{"compound": "ZnHgMg2Se4", "space_group": "I-42m, no. 121", "system": "(100) slab, 11.9 Å thick film", "method": "HSEsol", "theoretical lowest direct band-gap energy E_dir [eV]": 2.226}
{"compound": "IrCu2Al9", "space_group": "P4/mmm", "system": "Sn substituting for Al (site 4 of 4), 1 in 36", "method": "HISS", "electronic DOS in a window of about ±0.4 eV centered on the Fermi energy [states/eV per atom]": 0.260}
{"compound": "SnZnTi6", "space_group": "P4/mmm, no. 123", "method": "r2SCAN meta-GGA", "electronic DOS in a window of about ±0.4 eV centered on the Fermi energy [states/eV per atom]": 1.163, "energy relative to the composition-weighted average of Ti3Sn and Ti3Zn in their Pm-3m forms [meV atom⁻¹]": 0.637}
{"compound": "Ru2Ca2O7", "space_group": "I41/amd, no. 141", "system": "Se-for-O substitution (next to 4 Ca), on 1 of 28 sublattice sites", "method": "HSE06 hybrid DFT", "electronic DOS in a window of about ±0.4 eV centered on the Fermi energy [states/eV per atom]": 0.332}